First-principles data

* SnSi5C2Ge4 in Pm: GGA-PBEsol (remark: doubtful) density of states within about 0.4 eV of the Fermi level 0.213 states/eV per atom
* ordered Ta₀.₅Nb₀.₅C in #187, ordering with P6̄m2 symmetry, 62% of pairs unlike: DFT-LDA density of states within about 0.4 eV of the Fermi level 0.758 states/eV per atom
* CaCo₂Pb₉ in #191: GGA-PBE density of states within about 0.4 eV of the Fermi level 0.800 states/eV per atom, spin polarisation near the Fermi level -29.81 %, largest spin moment on one atom 1.061 μB
* ordered Ta₀.₅Nb₀.₅N in #174: optB88-vdW (remark: doubtful) density of states within about 0.4 eV of the Fermi level 0.132 states/eV per atom